orthorhombic HfSc2C2 (Immm) by MACE-MPA-0 (machine-learned potential) -> bulk modulus 137 GPa
orthorhombic Ga3In2P4As (Imm2) by PBEsol -> bulk modulus 73 GPa
monoclinic AgCoTe4 (P2/m) by HSE06 -> bulk modulus 35 GPa
V2Se3Te (P-6m2) by rVV10 -> bulk modulus 39 GPa
SrCaMo2O8 (I-4) by PET-OMAD-S (machine-learned potential) -> bulk modulus 75 GPa
rhombohedral Ti2CAs (R-3m) by SevenNet-0 (machine-learned potential) (remark: doubtful: it relaxed to a cell whose proportions differ from the given one's by over 8%) -> bulk modulus 152 GPa
orthorhombic Al3InPSb3 (Pmm2) by PET-OMat-S (machine-learned potential) -> bulk modulus 51 GPa
tetragonal TiHf2Mg (P4/mmm) by HSE06 -> bulk modulus 80 GPa
cubic Zn2Mn6CN (Fm-3m) by PBEsol -> bulk modulus 219 GPa
tetragonal Pt6TiAl (P4/mmm) by EAM (force field) -> bulk modulus 233 GPa
orthorhombic Ga3NiLa2 (Pmm2) by PBEsol -> bulk modulus 74 GPa
tetragonal AlIn2P2As (I-4m2) by GFN1-xTB (tight binding) -> bulk modulus 66 GPa
monoclinic Al7Mo (P2/m) by EAM (force field) -> bulk modulus 68 GPa
tetragonal CuNi2Pt3 (P4/mmm) by PET-OMat-S (machine-learned potential) -> bulk modulus 202 GPa
monoclinic Ge4C (C2/m) by PET-OMat-S (machine-learned potential) -> bulk modulus 81 GPa
trigonal Zn2Co2Ge (P-3m1) by SevenNet-0 (machine-learned potential) -> bulk modulus 110 GPa
hexagonal LuRbTe2 (P6_3/mmc) by PET-MAD-S 1.6 (machine-learned potential) -> bulk modulus 31 GPa
orthorhombic MgSiPAs (I2_12_12_1) by BEEF-vdW -> bulk modulus 65 GPa
orthorhombic Al3AgNi2 (Cmmm) by PBEsol -> bulk modulus 151 GPa
rhombohedral Cd7S5Se2 (R3m) by PBEsol -> bulk modulus 58 GPa
cubic SnCoLa3 (Pm-3m) by PBEsol -> bulk modulus 55 GPa
CrMnAl (I4mm) by PBEsol -> bulk modulus 213 GPa
cubic ZnCu2Ti (Fm-3m) by PBEsol -> bulk modulus 148 GPa
tetragonal ordered Sr0.75Ca0.25Br2 (I4/mmm) by PBEsol -> bulk modulus 33 GPa
tetragonal AlFeHfMo (P4mm) by SevenNet-0 (machine-learned potential) -> bulk modulus 155 GPa
Z-phase TaCrN (P4/nmm) by HSE06 -> bulk modulus 333 GPa
Ti3VC2N2 (Cmmm) by PBEsol -> bulk modulus 299 GPa
Ca2IrCuC (P4/mmm) by HSE06 -> bulk modulus 79 GPa
InAu2Sb (Pm) by PBEsol -> bulk modulus 95 GPa
monoclinic La2GeCN4F2 (C2/m) by PET-MAD-S 1.6 (machine-learned potential) -> bulk modulus 54 GPa
orthorhombic Pt3PdS4 (Fmmm) by PET-OMAD-S (machine-learned potential) -> bulk modulus 126 GPa
trigonal Na6OS2 (P-3m1) by HSE06 -> bulk modulus 35 GPa